Computed values

[DFT-r2SCAN] ScHfAg (#12): Sc 3d contribution to N(EF) in states per eV per Sc atom = 0.75, Hf 5d contribution to N(EF) in states per eV per Hf atom = 0.71, Ag 4d contribution to N(EF) in states per eV per Ag atom = 0.033
[r²SCAN+U+rVV10] Cs2HgFeBr6 (I4/mmm): valence-band effective DOS at 300 K = 6.1e+19 per cm³, VB1–VB2 splitting in the spin channel of the VBM = 0.47 eV, energy separation between the spin-up and spin-down valence-band maxima = 0.03 eV
[DFT-r2SCAN] Hf₄Co₂In₃Ga₂ (#10): largest sphere-integrated spin magnetic moment = 0.88 μB
[DFT-r2SCAN] Sc₆Ru₅Ir (#71), ruthenium-99 Mössbauer spectra: average isomer shift relative to Ru metal = -0.14 mm/s